According to r²SCAN+D4, Ag2H6As2IBr in Pm has a volume of 18.5 Å³/atom.

According to r2SCAN, ordered ZnS0.8Te0.2 in P3m1 has a volume of 21.3 Å³/atom.

At the AM05 level, BaCa2SrNb2O9 in P-3m1 shows a volume of 15.8 Å³/atom.

According to r²SCAN+rVV10, NbNi5 in F-43m (2 GPa) has a volume of 11.5 Å³/atom.